According to MACE-MPA-0 (machine-learned potential), Sn₂Si₄C₃Ge₃ (No. 25) has a Voigt–Reuss–Hill shear modulus of 40.89 GPa, an isotropic Young's modulus in the Voigt–Reuss–Hill (VRH) scheme of 107.6 GPa, a Poisson's ratio (Voigt–Reuss–Hill average) of 0.316, an empirically estimated Vickers hardness of 6.174 GPa, a longitudinal wave speed cL in a polycrystal of 5.667 km s⁻¹ and a transverse acoustic velocity vT in polycrystalline form of 2.939 km s⁻¹.
According to MEAM (force field), CoFe₆Ni₇ intermetallic (No. 123) has a Voigt–Reuss–Hill shear modulus of 74.55 GPa, an isotropic Young's modulus in the Voigt–Reuss–Hill (VRH) scheme of 196.9 GPa, an elastic constant C11 of 335.5 GPa, an elastic constant C12 of 91.31 GPa, an elastic constant C13 of 116.2 GPa and an elastic constant C33 of 325.8 GPa.